clean Ru(0001) surface, band of the in-plane vibration of H bonded to three Ru (the higher in wavenumber of 2 such; one mode per cell) at the reacting site after the step H2O → OH* + H* (H2O dissociates at a bond to H), A_cell = 1.0 nm² by DFT-PBEsol (remark: not checked against measurements; the product may have lower forms) => infrared intensity (per cell, field normal to the surface) 0.0 km/mol
amorphous HfO2 with 6.7 OH per nm², tetrakis(dimethylamido)zirconium adsorbed, 1.19 nm² cell by transition-state theory on optB88-vdW//r²SCAN+rVV10 (remark: not checked against measurements; one patch of a glass that a learned potential made) => Arrhenius activation energy of molecular desorption (250 °C) 1.05 eV, log10 of the rate constant of molecular desorption in s⁻¹ (150 °C) 7.2, log10 of the rate constant of molecular desorption in s⁻¹ (250 °C) 9.7, log10 of the rate constant of molecular desorption in s⁻¹ (350 °C) 11.3, log10 of the rate constant of molecular desorption in s⁻¹ (450 °C) 12.4
tin adatom on a free-standing trigonal-prismatic (2H) MoTe2 monolayer by hybrid DFT (HSE06) (remark: not checked against measurements) => binding energy of the free neutral atom to the sheet (positive if bound) 0.85 eV
Si2ON2 (Cmc21), B on N's site by DD-RSH-CAM (remark: a further charge may be stable) => highest stable charge 4 e, lowest stable charge -2 e
splitting of a free GeCl2(OH2) molecule into neutral GeCl(OH2) and Cl fragments by r²SCAN-D4//ωB97X-D3(BJ) (remark: not checked against measurements) => bond dissociation energy at 0 K 4.21 eV
3C-silicon carbide, B replacing Si, q = -1, n_def = 1 × 10²⁰ cm⁻³, no scattering by free carriers by r²SCAN + T-matrix and Boltzmann transport (remark: this method missed its lab check on dopants that give free carriers; the defect's scattering is probably a little low) => lattice thermal conductivity at 200 K 731 W/(m K), lattice thermal conductivity at 400 K 293 W/(m K), lattice thermal conductivity at 600 K 185 W/(m K)
gas-phase reaction SiMe3(OEt) + HF → SiMe2F(OEt) + CH4 by ωB97M(2)//PBE0-D3(BJ) => reaction enthalpy at 298 K -160.3 kJ/mol
the gas-phase ligand exchange SiCl(CH3)3 + BH3 → SiH(CH3)3 + BH2Cl by CCSD(T)//ωB97X-D3(BJ) (remark: not checked against measurements) => activation enthalpy at 298 K (from separated reactants, singlet path) 57.6 kJ/mol
Y3GaC (Pm-3m), r2SCAN structure by r²SCAN + Boltzmann transport with a constant relaxation time (remark: this method missed its lab check on Hall coefficients for a constant mean free path; its Fermi surface is small, so slight doping could change this greatly) => ordinary weak-field Hall coefficient at 295 K (negative if electron-like) -373 ×10⁻¹⁰ m³/C
dissociation of adsorbed SiH3N(CH3)2 into adsorbed SiH2N(CH3)2 and H on Mo(110) by harmonic transition-state theory on r²SCAN+rVV10//rev-vdW-DF2 (remark: the same calculation in rev-vdW-DF2 missed its lab check on barriers; it probably has a faster way to split) => log10 of the forward rate constant in s⁻¹ (200 °C) 12.9, log10 of the forward rate constant in s⁻¹ (300 °C) 12.9, log10 of the forward rate constant in s⁻¹ (400 °C) 13.0, log10 of the backward rate constant in s⁻¹ (300 °C, per site at unit coverages) 9.8, log10 of the reaction probability per collision from the gas (300 °C) 0.0
InGaZnO4 (amorphous), O atom (bonded to 2 Ga and 1 Zn; 3.54 Å from the defect) at interstitial H (charge +1; as a hydroxyl; nearest metals Zn at 2.2 Å, Zn at 2.4 Å, In at 2.5 Å, Ga at 2.7 Å and Ga at 2.8 Å) by LAK on r²SCAN geometries (remark: such values missed their lab check; a learned potential made the glass; the sign means little, as η is near 1) => quadrupole coupling C_Q of ¹⁷O 3.66 MHz
the reaction CH2NH* → CHNH* + H* on Al/Sc-terminated Al3Sc(111) by rev-vdW-DF2 (remark: this method missed its lab check) => activation barrier from the adsorbed reactant 0.65 eV, energy of the transition state relative to the gas-phase reactant -1.46 eV
gaseous CFClI2, name: chlorofluorodiiodomethane by ωB97M-V//ωB97X-D3(BJ) => I 5p share of the orbital emptied by vertical ionization 99 %, root-mean-square radius of the orbital emptied by vertical ionization 2.3 Å
α-cristobalite SiO2(101) with 4.9 single silanols per nm², C atom (in C2H5Cl3Mo; bonded to 3 H and C) of the adsorbed product of the step O-MoCl4* + BEt3 → O-MoEtCl3* + BEt2Cl (earlier: MoCl5 binds at O-H and loses Cl as HCl), coverage 0.61 per nm² by r²SCAN on r²SCAN+rVV10 geometries (remark: the product may have lower forms) => Bader charge of C (ground state) 0.03 e, Bader charge of C (with the core hole, counting its charge) -1.13 e, adsorbate's gain of Bader electrons with the core hole (which overstates the charge transfer) 0.10
MoF(OH)5²⁻ ion in water solution, geometry: octahedral, multiplicity: 3 by ωB97M-V/SMD//B3LYP-D4 with no outer waters => intrinsic atomic orbital charge on Mo 1.72 e, intrinsic atomic orbital charge on the F ligand -0.71 e, mean intrinsic atomic orbital charge per hydroxide ligand -0.60 e, intrinsic atomic orbital charge on the most positive H 0.376 e, spin population on Mo 1.84
P42/nmc-phase Hf0.5Zr0.5O2 whose cation sites are 12.5% La and whose O sites are 3.12% vacant, the vacancies compensating the dopant, 0% biaxial strain relative to the polar phase's (001) plane, lowest-energy orientation for this phase, one Hf14Zr14La4O62 SQS cell by r²SCAN+rVV10 (remark: the tetragonal cell is distorted, and is tetragonal only on average) => mean Bader charge of La 2.14 e, mean Bader charge of Hf 2.73 e, mean Bader charge of Zr 2.69 e, mean Bader charge of O -1.36 e
Ir(111) surface with a 1/4 ML (2×2) oxygen overlayer in fcc hollow sites, surface Ir atom (bonded to H and 9 Ir, and to Si of the adsorbate; 1.1 Å below the adsorbate-free surface's top heavy atom) beside reacted SiH2 (split into SiH (on Ir and O) and H (on Ir)), areal coverage of 0.98 per square nanometer by PBEsol ΔSCF on r²SCAN+rVV10 geometries (remark: its lab check passed, but had no case like this; other products may be lower) => core-level Ir 4f7/2 binding energy (from the Fermi level, calibrated to one measured line) 60.59 eV, core-level Ir 4f7/2 binding-energy shift (relative to the substrate's own line) -0.22 eV
hydroxylated wurtzite ZnO(0001), with 5.6 bridging OH per nm², band of the rock of CH3 bonded to Si (the highest in wavenumber of 3 such; 3 modes per cell) at the reacting site after the step O-H* + SiMe3(NMe2) → O-SiMe3* + HNMe2, 1.1 nm² cell by r²SCAN+rVV10 (remark: not checked against measurements; the slab has an unscreened polarization field; the product may have lower forms) => infrared intensity (per cell, field normal to the surface) 5.4 km/mol
elementary step *SiCH3 → *CH3 + *Si on the Ni/Si-terminated (111) facet of NiSi by rev-vdW-DF2 (remark: this method missed its lab check) => activation barrier from the adsorbed reactant 1.18 eV
O at the Rh(111)‖3C-SiC(111) coincidence interface, SiC being Si-terminated, area per solute 0.75 nm², supercell with 4:3 surface cells, rotation angle 30°, in-plane strains in SiC of 0.7% and 0.7% by RPBE (remark: the same calculation in r2SCAN missed its lab check; an idealized interface, with no sites tried inside the SiC; the conductor would break within itself first; includes a transfer of charge that parted faces wouldn't have) => Rice-Wang change in the work of separation per solute atom (negative if embrittling) (solute on the SiC fracture surface) -3.05 eV
amorphous In-Zn mixed oxide with a molar In-to-Zn ratio of 1:2, In atom (neighbours O at 2.03, 2.15, 2.23 and 2.23 Å; H at 1.79 Å; nearest metal Zn at 2.87 Å; 1.79 Å from the defect) at an O vacancy holding one H (charge -1; as H on metal; the missing O was bonded to 4 In; nearest metals In at 1.9 Å, In at 2.2 Å, In at 2.3 Å, In at 2.7 Å and Zn at 2.9 Å) by r²SCAN ΔSCF (remark: not checked against measurements; a learned potential made the glass; it may ionize in a larger cell; metals trap two of the electrons, and in HSE06 such forms are almost never as stable as charge +1; without the cell's charged background, about 0.2 eV higher per unit of positive charge) => core-level In 3d binding-energy shift (relative to its element's mean in the defect-free film) -0.04 eV
single gas-phase pair of neutral Cl and Ru atoms, lowest-energy spin-unrestricted solution found by scalar-relativistic r²SCAN => expectation value of S² (0.6 Å apart) 0.76, expectation value of S² (0.7 Å apart) 0.76, expectation value of S² (0.8 Å apart) 0.75, expectation value of S² (0.9 Å apart) 0.76, expectation value of S² (1 Å apart) 3.76, expectation value of S² (1.1 Å apart) 3.76
(110) surface of germanium with every outermost atom terminated by a single hydrogen atom, etch step (*Ge)(*GeH)2GeH + H2O(g) + NH3(g) → (*Ge)(*GeH)2Ge(OH) + H2(g) + NH3(g) (H2O replacing H, with NH3 as the proton's relay), 1.36 nm² slab model by r²SCAN+rVV10 => length of the new Ge-O bond in the product 1.81 Å
an extra Cs atom in amorphous Si3N4, charge +1, mean over cells by DD-PBE0 on r²SCAN geometries (remark: not checked against measurements; a learned potential made the glass; the guest binds to a flaw of the glass in some cells; a lower path may be missing) => barrier to migrate 10 Å from its lowest site 7.89 eV
gaseous MnH(CO)4, name: tetracarbonylhydridomanganese by B2GP-PLYP-D3(BJ)//ωB97X-D3(BJ) (remark: not checked against measurements) => vertical ionization energy 9.52 eV, vertical electron affinity 2.70 eV, adiabatic electron affinity 2.88 eV, anion vertical detachment energy 3.07 eV
reaction Al(hfac)* → Al* + hfac* on Rh(211), hfac: hexafluoroacetylacetonate by harmonic transition-state theory on r²SCAN+rVV10//rev-vdW-DF2 (remark: the same calculation in rev-vdW-DF2 missed its lab check on barriers; a much lower path may exist; the slab's lower magnetic state isn't used) => log10 of the forward rate constant in s⁻¹ (200 °C) -6.2, log10 of the forward rate constant in s⁻¹ (300 °C) -2.6, log10 of the forward rate constant in s⁻¹ (400 °C) -0.2, log10 of the backward rate constant in s⁻¹ (300 °C, per site at unit coverages) 6.7
Pt(MeCp)Me3 adsorbed on TiN(111), with a full layer of O in the places of the next N, coverage 1.08 per nm², intact by r²SCAN+rVV10 (remark: an idealized termination; a bond of the surface opens) => net Bader charge on the adsorbate 0.18 e, work function change on adsorption -2.96 eV
Y-substituted SrTiO3 perovskite (2 Y replacing Sr, 1 Sr vacancy, 4-f.u. cell), most stable of the arrangements considered, mechanically free, symmetry Pm by HSE06 on r²SCAN+rVV10 geometries (remark: not checked against measurements) => computed band gap 4.19 eV
amorphous Si3N4 with surface concentrations [F] = 4.3 nm⁻² and [NH] = 4.3 nm⁻², etch step (*N)3SiF + CHF3(g) → (*N)2SiF2 + *N(CHF2) (CHF3 breaking the Si-N back bond), attack on the 1.73 Å bond of the Si with pre-reaction bonds to F (1.58 Å) and N (1.73, 1.77, 1.80 Å), in a cell of 1.16 nm² by HSE06-D3(BJ)//r²SCAN+rVV10 (remark: not checked against measurements; its edge-sharing tetrahedra may be unusually reactive; one patch of a glass that a learned potential made; one site of one small amorphous model; the surface is metastable, as it has a lower form) => reaction energy (from the separated reactants to the product) 0.88 eV
N/Ni(111) adlayer system with atomic N, lateral cell area: 0.85 nm² by r²SCAN+rVV10//rev-vdW-DF2 (remark: not checked against measurements) => mean formation energy per adsorbate (1.2 per nm², against N2(g)) -0.25 eV, mean formation energy per adsorbate (4.7 per nm², against N2(g)) -0.22 eV, mean formation energy per adsorbate (7.1 per nm², against N2(g)) -0.13 eV
amorphous 2:1:2 indium-gallium-zinc oxide, O atom (bonded to 3 In and 1 Zn; 3.39 Å from the defect) at an O vacancy (charge +2; the missing O was bonded to 2 In, 1 Ga and 1 Zn; nearest metals Ga at 2.1 Å, Zn at 2.4 Å, In at 2.4 Å, In at 2.6 Å and Ga at 3.2 Å) by DFT (r2SCAN) (remark: such values missed their lab check; a learned potential made the glass) => quadrupole coupling C_Q of ¹⁷O 1.17 MHz, field-gradient asymmetry η 0.62
h-BN-like Al0.67Sc0.33N with 8.33% La substitution on the cation sublattice, layers constrained to be planar, on a wurtzite-phase (0001) template at -2% epitaxial strain, single quasirandom Al28Sc16La4N48 supercell by DFT (r2SCAN) (remark: not checked against measurements) => lattice constant a 3.267 Å, lattice constant c 4.890 Å